Calculated properties

compound  theory  result
negatively charged NV center in cubic SiC strained by (+1.45%, +1.45%, −1.1%)  ΔSCF r2SCAN  zero-phonon line 0.8449 eV
NV⁻ center in diamond with Ge at the cap and side sites under (+2, +2, +2)% strain  Ours   (r2SCAN)  zero-phonon line 1.726 eV; Huang-Rhys factor S 2.32; Stark dipole along z 2.38 D
NV⁻ center in 3C-SiC with Ge at the cap site and C at the back site under (−2, −2, +1.6)% strain  Ours   (r2SCAN)  zero-phonon line 1.323 eV; Huang-Rhys factor S 1.70; radiative lifetime 30.2 ns